According to r2SCAN+rVV10, antipolar Pbca-ZrO2 with 3.12% of the host cations replaced by magnesium and 1.56% of the oxygen sites left vacant to compensate (clamped to the polar phase's (001) plane at 0% biaxial strain, in its own lowest orientation, one quasi-random Zr31MgO63 cell) has an effective number of nearest neighbors of Mg of 5.9, a mean interatomic distance from Mg to its bonded neighbors of 2.127 Å, an effective number of nearest neighbors of Zr of 6.8, a mean interatomic distance from Zr to its bonded neighbors of 2.144 Å, an effective number of nearest neighbors of O of 3.4 and a mean interatomic distance from O to its bonded neighbors of 2.142 Å.
At the r2SCAN+rVV10 on rescaled rev-vdW-DF2 geometries level, Ge in place of one Si atom 2.1 Å below the Ru/Si-terminated CsCl-type RuSi(110) surface (remark: the same calculation in rev-vdW-DF2 missed its lab check on pure metals) shows a Ge-for-Si substitution energy vs. solid germanium and silicon of 1.07 eV and a segregation energy E_seg with respect to the same type of site at a depth of 4.2 Å (negative if this site is favoured) of 0.07 eV.
At the PBE0-D3(BJ)//ωB97X-D3(BJ) level, the electron-attachment-induced cleavage of vapor-phase RuCl2(NH2) into neutral RuCl(NH2) and the atomic chlorine anion (remark: not checked against measurements) shows a thermodynamic threshold (T = 0 K) of -0.40 eV.
According to r2SCAN with HSE06 band edges, Au on Hf's site in HfO2 in Pca21 has a highest stable charge state of 1 e and a q_min (lowest stable charge state) of -3 e.
At the RPBE//rev-vdW-DF2 level, the decomposition of surface-bound SiI3CH3 to surface-bound CH3 and SiI3 on silicon-terminated Mo3Si(110) shows a forward activation barrier from the adsorbed reactant of 1.79 eV and an apparent activation energy relative to the gas-phase reactant of 1.28 eV.
According to r2SCAN+rVV10, a C atom (bonded to 2 H, N and C; one of 6 alike) of gaseous (tert-butylimido)tris(diethylamido)niobium (Nb(NtBu)(NEt2)3) (isolated molecule) has a shortest C-H bond distance of 1.09 Å, a d_max(C–H) of 1.10 Å, an internuclear distance of the carbon-nitrogen bond of 1.46 Å and a C-C bond distance of 1.53 Å.
According to rev-vdW-DF2, the BH2N(C(CH3)(NCH3))(CH3) adsorbate on the Cu(111) slab (remark: this method missed its lab check) has an E_ad (negative = bound) of -1.17 eV and a formation energy (gas-phase reference states: BH3, NH3, CH4, H2) of 1.92 eV.
According to ωB97M-V/SMD//B3LYP-D4, the first saddle point on the reaction path for Si–N bond rupture by HF in water-solvated Si(CH3)(NH2)2-NHSiH3 (cluster model for SiCN) (3 further explicit waters, etchant at 1 mol/L, associative path; at this point: Si-O forms) has a Wiberg bond index of the Si–N bond to the leaving group of 0.80, an IAO charge on the central Si atom of 1.67 e, an IAO charge on the leaving N of -1.18 e and a Si-O Wiberg bond order (forming bond) of 0.17.
According to r²SCAN, an O atom (bonded to 2 In and 1 Zn; 2.80 Å from the defect) at interstitial H (charge -1; as a hydroxyl; nearest metals Ga at 2.2 Å, Zn at 2.4 Å, In at 2.7 Å, Ga at 2.8 Å and Zn at 2.9 Å) in amorphous InGaZnO4 of low density (5.53 g/cm³) (remark: not checked against measurements; a learned potential made the glass; metals trap two of the electrons, and in HSE06 such forms are almost never as stable as charge +1; includes a lasting rearrangement of the glass; without the cell's charged background, about 0.2 eV higher per unit of positive charge; with the core hole its sign may differ) has a ΔE_B(O 1s, initial state) with respect to the pristine-film O average of -0.44 eV and an initial-state O 1s core-level shift (CLS) from the same atom's binding energy in the pristine structure of 0.05 eV.
According to r2SCAN+rVV10//rev-vdW-DF2, TiCl4(ads) + AlI2(ads) → AlClI2(ads) + TiCl3(ads) on Al-terminated γ-TiAl(110) (remark: the same calculation in rev-vdW-DF2 missed its lab check; the slab's lower magnetic state isn't used; further bonds break past the saddle) has a reaction barrier referenced to the separately adsorbed reactants of 0.52 eV.
According to r²SCAN, polar orthorhombic (Pca21) HfO2 with Al on 6.25% of the cation sites and compensating vacancies on 1.56% of the O sites, with the dopants filling adjacent cation planes in turn, normal to the polar phase's c axis (stress-free, Hf30Al2O63 cell, uniform polarization reversal with the polar and spacer layers swapping roles) (remark: not checked against measurements) has an energy of the switched state relative to the initial state, with the dopant sites unchanged of 23.9 meV per formula unit and a P_sp (half the switching charge along c) of 44.8 μC/cm².
According to DD-PBE0 on HSE06 geometries, a substitutional Sn impurity adjacent to C at an interstitial site (Sn(Si)–C(i)) in elemental silicon (charge +1, spin 1/2, about Cs symmetry, nucleus: Si with 4 Si at 2.31 to 2.36 Å, 3.39 Å from the atom with the most spin, mean of 2 alike) (remark: sensitive to the k-mesh; rough, as it's sensitive to the k-mesh; the isotropic part lacks core polarization) has a ²⁹Si Fermi contact term of -37.3 MHz and an A_dip(²⁹Si) (A∥ = A_iso + 2A_dip) of -4.82 MHz.
According to r2SCAN+rVV10//rev-vdW-DF2, the fragmentation of surface-bound CH3OH into surface-bound CH3 and OH on the Si-terminated (021) plane of C49-type TiSi2 (a shortest, b longest) (remark: not checked against measurements) has a ΔE of reaction with adsorbates at infinite separation of -2.52 eV.
At the rev-vdW-DF2 level, PhNH2 on bare Al(111) (coverage 0.91 per nm², intact) shows a length of the shortest adsorbate-to-surface N-Al bond of 2.22 Å.
According to r²SCAN, the N_O defect in a-In-Ga-Zn-O with a cation ratio of In:Ga:Zn = 2:2:1 (at an O site originally bonded to Ga at 1.84 Å, Zn at 2.02 Å, In at 2.09 Å) (remark: a learned potential made the glass; not checked against measurements, and a related check on crystals missed; one site in one model) has a (1+/1−) defect level above the top of the valence band of 0.88 eV.
At the r²SCAN level, a K atom occupying a Bi lattice site (K(Bi)) in Aurivillius-phase strontium bismuth tantalum oxide in Cmc2_1 (remark: this charge state isn't settled) shows a Bader charge on K for defect charge state q = +3 of 0.86 e, a Bader charge on K for defect charge state q = +2 of 0.86 e, a Bader charge on K for defect charge state q = +1 of 0.86 e and a Bader charge on K for defect charge state q = -2 of 0.85 e.
According to transition-state theory on rev-vdW-DF2//r2SCAN+rVV10, the reaction O-H* + MoOCl4 → O-MoOCl3* + HCl at a full inhibitor layer of (dimethylamino)trimethylsilane (bound by SiMe3(NMe2) + H* → SiC3H9* + C2H7N; 2.8 per nm²), less one molecule per cell, on a-SiO2 (4.1 OH/nm²) (1.45 nm² cell, gas at 10 Pa) (remark: not checked against measurements; one patch of a glass that a learned potential made; the slab has a lower form; with estimated vibrations) has an Arrhenius activation energy of the reaction from the adsorbed state at 400 °C of 0.86 eV, a log k (base 10, k in s⁻¹) for the surface reaction from the adsorbed state at 400 °C of 5.9, a log10 of the rate constant of the reverse reaction in s⁻¹ at 400 °C of 9.7 and a lg of the reactive collision probability at the surface at 400 °C of -7.7.
At the LAK on r2SCAN geometries level, an O atom (bonded to 1 In and 3 Zn at 2.04 to 2.11 Å) in amorphous In-Ga-Zn-O (In:Ga:Zn = 2:1:1) (defect-free, quenched sample 2) (remark: such values missed their lab check; a learned potential made the glass) shows a C_Q(¹⁷O) of 3.38 MHz.
According to rev-vdW-DF2 on r2SCAN+rVV10 geometries, the reaction Si-O + H2O → Si-OH + H-O of one molecule with one Si-O bond in CaMgSi2O6 in the amorphous state (at one 1.91 Å bond picked for a low product, with the attacked Si bonded to 5 O, and the leaving O to 2 Si and 1 Mg at angles of 93° and 138° to the bond) (remark: not checked against measurements; a learned potential made the glass; other bonds change too; the search is unsure in glasses with a metal) has an insertion energy of the intact molecule from the gas phase to a site beside the bond in the empty glass of -0.44 eV.
According to r2SCAN on r2SCAN+rVV10 geometries, an unsupported 4-cation-layer ZrO2 (112) slab cleaved from the tetragonal P42/nmc phase (indexed on a 3.6 × 3.6 × 5.2 Å cell, bare) (remark: not checked against measurements) has an energy of the parent bulk crystal relative to the bulk monoclinic (P21/c) phase of 79.8 meV per cation.
According to RPBE, a regular Al-O bond near the interface of Al2O3 on Al0.25Ga0.75N(0001) (1.6 Å into the amorphous Al2O3 from interface 1, the Ga face, (0001), of Al0.25Ga0.75N against Al2O3, total charge 0, reaction: among the atoms of Al-O + HF, a step that breaks O-Al, Al-F, O-H and Al-F and forms O-H, O-Al, Al-F and Al-F) (remark: one path at one site in one model; a more direct path may be much lower; not checked against measurements) has an E_a,fwd of 2.45 eV and a reverse activation energy of 0.20 eV.
According to scalar-relativistic MP2, the Mn–Ir pair (neutral atoms, isolated) (lowest electronic state found, head-on collision, by centre-of-mass energy) (remark: not checked against measurements; lacks spin-orbit coupling, which matters here; far from CCSD(T), as second order isn't enough) has a classical turning point at 3 eV of 1.588 Å and a classical turning point at 10 eV of 1.448 Å.
According to scalar-relativistic PBE0, the In–Ir pair (neutral atoms, isolated) (lowest electronic state found, head-on collision, by centre-of-mass energy) (remark: not checked against measurements) has a classical turning point at 300 eV of 0.994 Å, a classical turning point at 1000 eV of 0.748 Å and a classical turning point at 3000 eV of 0.551 Å.
At the r2SCAN-D4//ωB97X-D3(BJ) level, gas-phase protolytic ligand exchange between PtCl2(CO)2 and HN(CH3)2 forming Pt(N(CH3)2)Cl(CO)2 and HCl (remark: the same calculation in ωB97M-V missed its lab check on transition metals' reaction enthalpies) shows a 298 K reaction enthalpy of 79.2 kJ/mol.
At the r²SCAN level, a Ga atom (bonded to 4 O; to 5 O without the defect; 2.44 Å from the defect) at an O vacancy holding one H (charge +1; as H on metal; the missing O was bonded to 1 In and 2 Ga; nearest metals Ga at 1.7 Å, In at 2.2 Å, Ga at 2.4 Å, Ga at 2.7 Å and Ga at 3.5 Å) in In-Ga-O in the amorphous phase (In:Ga at. ratio 3:1) (remark: not checked against measurements; a learned potential made the glass; without the cell's charged background, about 0.2 eV higher per unit of positive charge; with the core hole its sign may differ) shows a ΔE_B(Ga 1s, initial state) with respect to the pristine-film Ga average of 0.30 eV and an initial-state Ga 1s core-level shift (CLS) from the same atom's binding energy in the pristine structure of 0.33 eV.
At the HSE06-D3(BJ)//r2SCAN+rVV10 level, the reaction [CH3O3S]* + Ru(tmm)(CO)3 → [CH3O3S]Ru(tmm)(CO)2* + CO (Ru(tmm)(CO)3 = tricarbonyl(trimethylenemethane)ruthenium) at a full inhibitor layer of methanesulfonic acid (bound by MeSO3H + NH2* → CH3SO3* + NH3; 3.4 per nm²) on a-Si3N4 surface bearing 4.3 NH2 groups and 4.3 NH groups per nm² (1.16 nm² cell) (remark: not checked against measurements; its edge-sharing tetrahedra may be unusually reactive; one patch of a glass that a learned potential made; the slab has a lower form) shows a ΔE, separated reactants → adsorbed products of 0.92 eV and a net reaction energy with reactants and products at infinite separation of 1.08 eV.
At the ωB97M-V/SMD//B3LYP-D4 with 12 explicit outer waters level, the reaction of [Co(H2O)6]²⁺ with CO3²⁻ in water to give [Co(CO3)(H2O)4] and 2 H2O (ligand, in any protonation state: carbonate) (remark: this method missed its lab check; the method's mean absolute error on like measurements is 1.8 log units) shows a log K for binding at 25 °C of 8.3 and a standard Gibbs energy of reaction (Δ_rG°) at 25 °C of -47.5 kJ/mol.
At the LAK on r2SCAN geometries level, a metal with a share of the trapped electrons at an O vacancy holding one H (charge -1; with two electrons trapped on metals) in amorphous Ga-Zn oxide (Ga:Zn = 1:1) (remark: such values missed their lab check; a learned potential made the glass; most sites are probably less stable than at charge +1) shows a maximum absolute ⁷¹Ga quadrupolar coupling constant C_Q among 8 sites where that atom is Ga of 30.2 MHz and a standard deviation (1σ) of the magnitude of the ⁷¹Ga quadrupolar coupling constant C_Q over 8 sites where that atom is Ga of 4.9 MHz.
According to rev-vdW-DF2//PBE0-D3(BJ), the gas-phase reaction AlH(CH3)2 → Al(CH2)(CH3) + H2 (remark: the same calculation in ωB97M-V missed its lab check on main-group barriers) has an activation enthalpy ΔH‡ at 298 K, one step of 257.0 kJ/mol.
At the ωB97M-V//ωB97X-D3(BJ) level, gaseous GeH3(NMe2) (name: (dimethylamino)germane) (remark: not checked against measurements) shows an IP_vert of 8.34 eV and an adiabatic ionisation potential (AIP) of 7.72 eV.
According to r2SCAN ΔSCF on r2SCAN+rVV10 geometries, a C atom (bonded to H, 2 C and Ru, and to 3 Ru of the surface) of intact adsorbed Ru(EtCp)2 on bare Ru(0001) surface (coverage 0.99 per nm²) (remark: not checked against measurements; at best metastable, as a reacted form is lower) has a C 1s chemical shift ΔE_b against C with H, 2 C and Ru neighbours (the heavy ones at 1.43, 1.43 and 2.18 Å) in Ru(EtCp)2 vapour, corrected by adding the work function of the adsorbate-free substrate of 0.81 eV, an initial-state part of the C 1s shift (relative to C bonded to H, 2 C and Ru in gaseous Ru(EtCp)2, 1.43, 1.43 and 2.18 Å from its heavy neighbours, after adding the adsorbate-free surface's work function) of 3.26 eV and a final-state (screening) part of the C 1s shift (relative to C bonded to H, 2 C and Ru in gaseous Ru(EtCp)2, 1.43, 1.43 and 2.18 Å from its heavy neighbours, after adding the adsorbate-free surface's work function) of -2.45 eV.
According to ωB97X-D3(BJ), the gas-phase oxygen transfer Ir(EtCp) + N2O → IrO(EtCp) + N2 has a Hirshfeld charge of Ir in the first reactant of 0.04 e, a separation between the N and O atoms of the second reactant's reacting bond of 1.18 Å, a Mayer bond order (MBO) of the reactive N–O bond in the second reactant of 1.74 and a Hirshfeld atomic charge of N at the reaction center in reactant 2 of 0.22 e.